Calculated properties

With r²SCAN+rVV10, we obtain for Chevrel phase CaMo6Se8 an E_form of -0.8 eV/atom. Calculations on BaSr3O4 (space group #221) with DFT-r2SCAN yield a mass density of 5.26 g/cm³, a decomposition energy ΔEd (compound minus competing phases) of 43 meV/atom and a cohesive energy of the solid of 5.23 eV/atom. With DFT-r2SCAN, we obtain for LaIr3Ge2 (space group P6/mmm) an E_form of -0.7 eV/atom. Calculations on (C5H5NBr)(BF4) (space group #15) with DFT-HSE06 yield a computed band-gap energy of 4.8 eV. With DFT-r2SCAN, we obtain for CrV2Te4 (space group #12) an E_form of -0.5 eV/atom. With phonons at Γ and the response to a field (r²SCAN+rVV10), we obtain for GaCl2 (digallium tetrachloride) (space group #52) a total (electronic + ionic) dielectric constant passed to AMSET of 17.7 and an effective polar optical phonon energy of 16 meV. With perturbation theory (r²SCAN), we obtain for LaBi3Te6 (space group #11) a high-frequency dielectric constant ε∞ used in the AMSET calculation of 15.3. With a fit to the RPA's screening (on r²SCAN's bands), we obtain for BiZn2VO6 (space group Pnma) a screening wavenumber of 1.35 Å⁻¹. Calculations on the (0001) surface plane of Sn2TeI2 (space group #166) with r²SCAN+rVV10 yield an E_vac − E_VBM of 5.4 eV. Calculations on YIr2Ga2 (space group P4/nmm) with DFT-r2SCAN yield an E_form of -0.8 eV/atom. Calculations on AuHg (space group #194) with Meep, on r²SCAN yield a wire-grid polarizer extinction ratio at 248 nm of 14.5 dB and a WGP transmission T (λ = 248 nm) of 39 %. With phonons at Γ and the response to a field (r²SCAN), we obtain for Cu2MgSiTeSe3 (space group #8) a total (electronic + ionic) dielectric constant passed to AMSET of 9.8 and an effective polar optical phonon energy of 34 meV.